cubic Y$_{2}$O$_{3}$ [Ia$\bar{3}$], silicon-oxygen pair (Si$_{\mathrm{Y}}$–O$_{\mathrm{i}}$), q = -1, 6-fold coordinated Y site, host Y–O bond lengths 2.25–2.33 Å by DFT-r2SCAN (remark: such values missed their lab check, which had only other elements) => initial-state Y 3d core-level binding energy shift relative to the pristine crystal for an atom 4.6 Å from the defect center -0.52 eV